Simulation summary

[DFT (r2SCAN)] GeSi₃ (P-4m2, no. 115), lead on the germanium site, ordered phase of the alloy: nearest-neighbour Pb–Si distance, charge state 0 = 2.56 Å, Pb displacement from the ideal lattice site, charge state 0 = 0.01 Å